Calculated properties

r2SCAN + Boltzmann transport with a constant mean free path predicts that Ir3Ge7-type Mo3Sb7 (r2SCAN structure) (remark: this method missed its lab check; the bands' parts of the mean Hall coefficient nearly cancel, so unequal scattering could change even its sign) has an ordinary Hall effect (OHE) coefficient at 295 K (weak field, negative for electrons) of 1.18 ×10⁻¹⁰ m³/C.